Simulation summary

According to r²SCAN, LuC (Fm-3m) has a net magnetic moment of 0.00 μB/atom.